Calculated properties

formula	system	method	remark	result
dissociation of adsorbed SiH$_2$F$_2$ into adsorbed SiHF$_2$ and H on Mo(321)	-	RPBE//rev-vdW-DF2	it probably has a faster way to split	activation barrier from the adsorbed reactant 0.03 eV; energy of the transition state relative to the gas-phase reactant -1.32 eV
elementary step CH3CNC* → CH3C* + CN* on Ni-terminated δ-phase Ni2Si(100) (b < a < c setting)	-	r2SCAN+rVV10//rev-vdW-DF2	the same calculation in rev-vdW-DF2 missed its lab check	activation barrier from the adsorbed reactant 0.72 eV
the reaction Ta(CH3)Br4* → TaBr4* + CH3* on Al-terminated Al3Ta(110)	-	RPBE//rev-vdW-DF2	-	activation barrier from the adsorbed reactant 0.37 eV
fluorine loss from adsorbed SiF$_4$ (SiF$_4$* → SiF$_3$* + F*) on the Mo/Si-terminated (110) slab of tetragonal MoSi$_2$	-	r2SCAN+rVV10//rev-vdW-DF2	the same calculation in rev-vdW-DF2 missed its lab check; DFT didn't follow the whole path	activation barrier from the adsorbed reactant 0.59 eV; energy of the transition state relative to the gas-phase reactant 0.22 eV
the reaction BHN(CH3)2* → BN(CH3)2* + H* on W(110)	-	r2SCAN+rVV10//rev-vdW-DF2	the same calculation in rev-vdW-DF2 missed its lab check	activation barrier from the adsorbed reactant 0.34 eV
the reaction Al(C2H5)F* → AlF* + C2H5* on Al/Ni-terminated NiAl(110)	-	RPBE//rev-vdW-DF2	the saddle has no imaginary mode on a rigid slab	activation barrier from the adsorbed reactant 1.04 eV
the reaction Ru(tmm)* → Ru(CH2C(CH)CH2)* + H* on Ru(0001)	tmm: trimethylenemethane	RPBE//rev-vdW-DF2	-	activation barrier from the adsorbed reactant 0.38 eV
SiH$_3$Cl* → SiH$_3$* + Cl* on the Si-terminated C54-TiSi$_2$(111) surface	-	RPBE//rev-vdW-DF2	a pose with a barely broken bond is lower; the reactant is unbound in this method, so this means little	activation barrier from the adsorbed reactant 0.48 eV